Simulation summary

compound & space group & system & functional & total energy per atom referenced to zero strain [meV/atom] & stress in shear [GPa] \\
\hline
ordered Zr$_{0.5}$Ti$_{0.5}$O$_{2}$ & Pc, monoclinic & under +1.8% shear between [001] and [010] & SevenNet-l3i5 (machine-learned potential) & 0.734 & 1.165 \\